Calculated properties

According to MACE-MPA-0 (machine-learned potential), orthorhombic IrPd4RuSi3 [Amm2, #38] has a bulk elastic modulus of 199 GPa.
At the PBEsol+DMFT level, tetragonal Cu3WTi4 [P4/mmm, #123] shows a maximum PM-phase persistent d-shell moment of 0.619 μ_B, an instantaneous d-shell moment (maximum over sites) of 1.752 μ_B and a mass enhancement factor of 1.440.
At the PET-OMat-S (machine-learned potential) level, rhombohedral CdHgSeTe [R3m, #160] shows an average volume per atom of 33.6 Å3/atom.
According to DFT-PBEsol, hexagonal SrBa2Br6 [P-62m, #189] has an average electron effective mass of 0.51 m_e.